DFT results

Compound & Space group & System & Method & Al Bader charge (one atom, 3.9 Å from the defect center) [e] & N Bader charge (one atom, 4.8 Å from the defect center) [e] & Al Bader charge (one atom, 5.3 Å from the defect center) [e] \\
\hline
wurtzite AlN & P63mc & C on N's site next to Sc on Al's site, charge +3 & r2SCAN & 2.40 & -2.43 & 2.38 \\